## In$_2$O$_3$ with an amorphous structure, In atom (bonded to 6 O; to 5 O without the defect; 2.61 Å from the defect) at interstitial H (charge -1; as a hydroxyl; nearest metals In at 2.6 Å, In at 2.7 Å, In at 3.0 Å, In at 3.1 Å and In at 3.2 Å)
HSE06 on r2SCAN geometries results
remark: such values missed their lab check, which had only other elements; a learned potential made the glass; it may ionize in a larger cell; metals trap two of the electrons, and in HSE06 such forms are almost never as stable as charge +1; includes a lasting rearrangement of the glass
C_Q (e²qQ/h) of ¹¹⁵In: 129 MHz

## InGaZnO$_4$ with an amorphous structure, O atom (bonded to 1 In, 1 Ga and 2 Zn; 2.87 Å from the defect) at an O vacancy (charge +2; the missing O was bonded to 1 In, 1 Ga and 2 Zn; nearest metals Zn at 2.2 Å, Zn at 2.4 Å, In at 2.4 Å, Ga at 3.0 Å and In at 3.6 Å)
HSE06 on r2SCAN geometries results
remark: such values missed their lab check; a learned potential made the glass; includes a lasting rearrangement of the glass
¹⁷O quadrupolar coupling constant C_Q: 2.65 MHz

## 3C-silicon carbide, Ag$_{C}$
HSE06 hybrid DFT results
E$_{ZPL}$ (hole capture, initial charge +2): 1.14 eV
relaxation energy E$_{rel}$ (hole capture, initial charge +2): 0.35 eV
average phonon energy for hole capture in charge state +2: 67 meV
classical nonradiative hole-trapping barrier (defect charge +2 before capture): 0.44 eV
peak photon energy emitted if hole capture by the +2 charge state is radiative: 0.79 eV
emission linewidth at room temperature for hole capture by the +2 charge state: 0.39 eV

## atomic H adsorbed on bare amorphous HfO2, coverage 0.84 per nm²
r2SCAN+rVV10 results
remark: not checked against measurements; one small patch, and a learned potential made the glass
adsorption energy (negative if bound): -1.89 eV
adsorption energy E$_{ads}$, with ½ E(H$_2$) as the adsorbate reference: 0.44 eV

## the reaction Ti(HF)NF3* → TiNF3* + HF* on N/Ti-terminated TiN(100)
harmonic transition-state theory on RPBE//rev-vdW-DF2 results
remark: freeing the products takes more than this barrier; a reactant or product has no intact minimum
log10 k$_f$(200 °C) in s⁻¹: 10.5
log10 k$_f$(300 °C) in s⁻¹: 11.0
log10 k$_f$(400 °C) in s⁻¹: 11.3

## Nb + Ir system (two neutral atoms in free space), lowest electronic state found, classical scattering by the repulsive part of the potential, by centre-of-mass energy
scalar-relativistic ωB97M-V results
remark: not checked against measurements
transport cross-section σ$_{tr}$ at E = 100 eV: 4.78 Å²
transport cross-section σ$_{tr}$ at E = 300 eV: 3.27 Å²
transport cross-section σ$_{tr}$ at E = 1000 eV: 1.95 Å²
transport cross-section σ$_{tr}$ at E = 3000 eV: 1.09 Å²

## interstitial H at the coincidence interface of tetragonal MoSi2(110) with β-Si3N4(0001), one solute atom per 0.53 nm², matched at 3:1 surface cells, rotated by 29.9°, Si3N4 strained by 3.1% and 2.8%
r2SCAN meta-GGA results
remark: not checked against measurements; an idealized interface, with no sites tried inside the Si3N4; may not be fully relaxed; the fracture surfaces are metastable
free-surface segregation energy from an interstitial site in bulk MoSi$_2$ (negative if bound), solute on the MoSi$_2$ fracture surface: -1.48 eV

## the gas-phase dissociation Ir(CO)(PH3)⁻ → Ir(PH3)⁻ + CO
ωB97M-V//ωB97X-D3(BJ) results
remark: not checked against measurements; unsure, as CCSD(T) disagrees; includes a large, rough spin-orbit shift; a ground state's spin is unsure
energy change on dissociation at 0 K: 2.65 eV

## W (tungsten), Vac$_{W}$–Ru$_{W}$ center, in the lowest form on its migration path
RPBE results
remark: the same calculation in PBEsol missed its lab check
lowest eigenvalue of the elastic dipole tensor (positive for lattice expansion): -14.1 eV
middle principal value of the elastic dipole tensor P$_{ij}$ (positive = expands the crystal): -13.5 eV
largest principal value of the elastic dipole tensor (positive for lattice expansion): -13.5 eV

## clean (110) surface of molybdenum, surface Mo atom (bonded to 10 Mo, and to C and S of the adsorbate; 0.1 Å above the adsorbate-free surface's top heavy atom) beside reacted COS (split into CO (on Mo) and S (on Mo)), coverage 0.89 per nm²
r2SCAN+rVV10 results
remark: other products may be lower
shortest Mo–Mo bond: 2.69 Å
d$_{max}$(Mo–Mo): 3.18 Å
r(Mo_surf–C_ads): 2.70 Å
r(Mo_surf–S_ads): 2.72 Å

## the reaction CH2CHOH* → CH2COH* + H* on Ir(111)
RPBE//rev-vdW-DF2 results
remark: not checked against measurements
surface reaction energy ΔE, each adsorbate in its own cell: -0.49 eV

## non-crystalline Al$_2$O$_3$ carrying 7.2 OH per nm² of surface, C atom (bonded to H and 2 C) of intact adsorbed acetylacetone (enol), coverage 0.90 per nm²
r2SCAN ΔSCF on r2SCAN+rVV10 geometries results
remark: one small patch, and a learned potential made the glass; the surface is metastable, as it has a lower form
C 1s core-level binding energy (CLBE, from the surface's pre-adsorption vacuum level, aligned to one measured peak): 290.43 eV

## gaseous 1,3-diisopropyltriazene (Htriaz), N atom (bonded to N and C), isolated molecule
PBEsol ΔSCF on r2SCAN+rVV10 geometries results
N 1s core-electron binding energy (CEBE) relative to vacuum after calibration to a single measured line: 404.48 eV
N 1s CLS relative to N coordinated to 3 H in an isolated NH$_3$ molecule: -1.04 eV

## the gas-phase dissociative electron attachment e⁻ + MoCl4(OMe) → MoCl4⁻ + OCH3
PBE0-D3(BJ)//ωB97X-D3(BJ) results
remark: not checked against measurements
thermodynamic threshold energy at 0 K: -0.58 eV

## bare ruthenium(0001), reaction Hthd → thd* + H* (by O-H scission; Hthd = 2,2,6,6-tetramethyl-3,5-heptanedione (enol)), 1.57 nm² cell
r2SCAN+rVV10 results
O–H separation at the saddle point for the bond that breaks: 1.39 Å
lower bound on the imaginary frequency along the reaction coordinate at the transition state: 1266 cm⁻¹

## non-crystalline Si$_3$N$_4$ with 4.3 surface NH$_2$ and 4.3 surface NH per square nanometer, reaction N-H* + SiHCl3 → N-SiHCl2* + HCl, 1.16 nm² cell
r2SCAN+rVV10 results
remark: not checked against measurements; its edge-sharing tetrahedra may be unusually reactive; one patch of a glass that a learned potential made; the slab has a lower form
ΔE$_r$ for non-interacting reactants going to non-interacting products: -0.08 eV